SiC in F4̄3m, #216, migration of the S_Si–V_Si pair, 3C, +1 charge state, unpaired electrons: 1
functional: DFT-r2SCAN
3D migration barrier: 5.63 eV
highest solute-jump saddle-point energy E_sp: 1.48 eV

GeSiO₄(011̄1) slab in P3₁21, #152, half a plane of GeO₂ termination above GeO₂ and Si, from the bulk band edges
functional: DFT-r2SCAN
conduction band minimum below the vacuum level: 3.03 eV

CuYTeS in P2₁/c, #14, substitutional fluorine impurity at the tellurium site
functional: DFT-HSE06
remark: further charges may be stable
trap level E_t − E_v (+/-): 1.04 eV
trap depth E_c − E_t (+/-): 0.09 eV

La2SiO5 in P21/c, (10-1) surface, ending in O over O and La
functional: DFT-r2SCAN
specific surface energy: 0.71 J/m^2

TaSr₂N₃ in Cmc2₁, #36, substitutional tungsten impurity at the tantalum site
functional: r2SCAN with HSE06 band edges
remark: further charges may be stable
no. of unpaired electrons for defect charge +1: 0.00
no. of unpaired electrons for defect charge 0: 1

SrCuO2(O2) in P-1, (011) surface, ending in O over SrO
functional: DFT-r2SCAN
specific surface energy: 0.38 J/m^2

LiSi₂N₃ in Cmc2₁, #36, silicon interstitial
functional: r2SCAN with HSE06 band edges
emission linewidth at room temperature for electron capture by the +2 charge state: 0.82 eV

CrP4 in C2/c, (13-1) surface, ending in P over 2 P
functional: DFT-r2SCAN
specific surface energy: 0.72 J/m^2

LiZn(CO3)(OH) in Pmn21, (010) surface, ending in O over Zn
functional: DFT-r2SCAN
specific surface energy: 0.70 J/m^2

YOF in Pnma, N on O's site
functional: r2SCAN with HSE06 band edges
zero-phonon energy for electron capture at a centre of charge 0: 4.28 eV
Franck-Condon shift d_FC for capture of an electron by a center of charge 0: 1.34 eV
avg. phonon energy (e⁻ capture at q = 0): 52 meV
HR factor S, lower limit (e⁻ capture, charge state 0): 25.9
classical electron capture barrier ΔE_b (initial charge 0): 1.62 eV
PL peak position for radiative electron capture by the 0 charge state: 2.94 eV

wurtzite GaN in P63mc, Co on Ga's site
functional: r2SCAN with HSE06 band edges
ZPL energy for hole capture by the -1 charge state: 1.80 eV
d_FC (hole capture, initial charge state -1): 0.36 eV
average phonon energy ⟨ħω⟩ for hole trapping at a defect of charge -1: 74 meV
Huang–Rhys factor (lower bound) for hole capture in the -1 charge state: 5.0
classical barrier for nonradiative hole capture in charge state -1: 1.41 eV
free-to-bound emission peak (radiative hole capture, initial q = -1): 1.44 eV

CoGeS in P21/c, (001) surface, ending in Ge over S, from the bulk band edges
functional: DFT-HSE06
ionization potential (IP): 4.87 eV

AuMn₃N(111) slab in Pm3̄m, #221, half a plane of N termination above Mn₃Au
functional: DFT-r2SCAN
specific surface energy: 1.86 J/m^2

Ga₇InAs₈ in F4̄3m, #216, substitutional iron impurity at the gallium site, site 24g at 0.0 0.25 0.25
functional: r2SCAN with HSE06 band edges
acceptor ionization energy (0/-): 0.61 eV
trap depth E_c − E_t (0/-): 0.44 eV

wurtzite AlN, complex of a substitutional silicon impurity at the aluminum site and a substitutional zinc impurity at the aluminum site
functional: DFT-HSE06
trap level E_t − E_v (+/0): 0.42 eV
donor ionization energy (+/0): 5.17 eV

UNa₂O₄(110) slab in Pbam, #55, Na termination above O, from the bulk band edges
functional: DFT-r2SCAN
conduction band minimum below the vacuum level: 2.87 eV

Cu₂Ba₃Cs₂Sb₂S₁₀ in C2/m, #12, vacancy on the sulfur sublattice, site 8j at 0.06 0.14 0.74
functional: DD-RSH-CAM
remark: further charges may be stable; From another starting structure this defect rearranged the whole cell, so a lower form exists, its energies are upper limits, and its levels may be wrong
trap level E_t − E_v (+/0): 0.99 eV
donor ionization energy (+/0): 2.10 eV

AuLa(100) slab in Pnma, #62, Au termination above La
functional: DFT-r2SCAN
specific surface energy: 0.97 J/m^2

CaBa₂C₆O₆N₆(011̄5) slab in R3̄, #148, O termination above O and N
functional: DFT-r2SCAN
Δz of surface O (positive away from the slab center): -0.38 Å

Heusler SnTiRu₂, substitutional boron impurity at the tin site, in the growth that favours it most
functional: r2SCAN with HSE06 band edges
formation energy with the Fermi level at midgap: 1.56 eV

BaGeO3 in P212121, neutral O vacancy, site 4a at 0.24 0.62 0.68, O-rich
functional: DFT-r2SCAN
unrelaxed defect formation energy: 4.10 eV
variation of the total magnetic moment: 0.0 μ_B

AlCo₆Fe₅(011) slab in Immm, #71, half a plane of Fe termination above Co and Al and, on the other side, half a plane of Fe termination above Co, Fe and Co
functional: DFT-r2SCAN
mean surface energy γ: 2.92 J/m^2
mean tensile surface stress τ (in-plane average): 2.8 N/m

C₁₀H₈CoN₆O₄S₂(111) slab in P1̄, #2, H (out of CHN) termination above H and C, from the bulk band edges
functional: DFT-HSE06
conduction band minimum below the vacuum level: 3.97 eV

Ga₂MgBa₂P₄ in C2/m, #12, hydrogen at an interstitial site
functional: r2SCAN with HSE06 band edges
remark: further charges may be stable
trap level E_t − E_v (+/-): 0.89 eV
trap depth E_c − E_t (+/-): 0.03 eV

Sn₃TiO₈ in Immm, #71, hydrogen at an interstitial site
functional: DD-RSH-CAM
remark: further charges may be stable
trap level E_t − E_v (+/0): 3.67 eV
donor ionization energy (+/0): 1.24 eV

zinc blende GaAs in F4̄3m, #216, tungsten at an interstitial site
functional: r2SCAN with HSE06 band edges
trap level E_t − E_v (2+/+): 0.36 eV
trap depth E_c − E_t (2+/+): 0.99 eV
trap level E_t − E_v (+/0): 0.85 eV
donor ionization energy (+/0): 0.50 eV

Pt₂Hf₂Mg(100) slab in P4/mbm, #127, Mg termination above Pt and, on the other side, Pt termination above Hf
functional: DFT-r2SCAN
mean surface energy γ: 1.78 J/m^2
mean tensile surface stress τ (in-plane average): 0.9 N/m

Ta₂Ge in Pnma, #62, dilute-limit Pd incorporation
functional: DFT-r2SCAN
remark: it replaces Ge
dissolution energy at saturation: 0.78 eV
ΔV on adding the solute: 2.0 Å³ per solute atom

alpha-quartz SiO2 in P3221, Hf on Si's site next to a vacancy of Si
functional: DFT-r2SCAN
remark: Hf_Si–v_Si(-4) can rearrange into a lower defect; Hf_Si–v_Si(-4) has rearranged away from the named sites; Hf_Si–v_Si(-4) may not be converged; Hf_Si–v_Si can rearrange into a lower defect; v_Si(-4) may not be converged
binding energy of the complex for Hf_Si⁰ + V_Si⁴⁻ → (Hf_Si-V_Si)⁴⁻ (positive = bound): 1.65 eV

(La₀.₁Bi₀.₉)₂Sn₂O₇ in Fd3̄m, #227, configurationally random alloy
functional: DFT-HSE06
remark: The cell didn't keep the structure that is given, since the atoms of one kind of site moved 0.35 Å together, so its values are those of a distorted form
calculated electronic band gap: 4.04 eV

TlPd₅As(101) slab in P4/mmm, #123, Pd termination above Pd and Pd and, on the other side, Pd termination above Pd and TlAs
functional: DFT-r2SCAN
mean surface energy γ: 1.27 J/m^2
mean tensile surface stress τ (in-plane average): 0.7 N/m

Ca₂BaTe₃(101̄2) slab in P3̄m1, #164, Te termination above BaCa₂Te
functional: r2SCAN+rVV10
Δz of surface Te (positive away from the slab center): 0.06 Å